[DFT (PBE)] As1 Au1 Na1 (space group P6₃/mmc, No. 194): mean atomic volume = 23.6 Å³/atom